Pt5TlAs in P4/mmm
functional: r2SCAN
DOS near EF (about ±0.4 eV): 0.228 states/eV per atom

Ag3NiPd2Sn2 in Pm, Li_Pd center (site 2 of 2), substitution level 1/8
functional: r2SCAN
DOS near EF (about ±0.4 eV): 0.433 states/eV per atom

delta′-NNb, Zn_Nb center, substitution level 1/18
functional: HSE06
DOS near EF (about ±0.4 eV): 0.191 states/eV per atom

HfN2TiZr4 in C2/m
functional: PBEsol
DOS near EF (about ±0.4 eV): 0.656 states/eV per atom
alloy formation enthalpy from the Immm parent compounds HfZr2N and TiZr2N: 9.671 meV/atom